Calculated properties

r2SCAN+SOC predicts that the (101) surface of intermetallic MoPt3Cu2 (P4/mmm) (8.0-Å-thick slab) (remark: doubtful: it includes the strain energy of another functional's geometry) has a surface formation energy of 2.24 J m-2.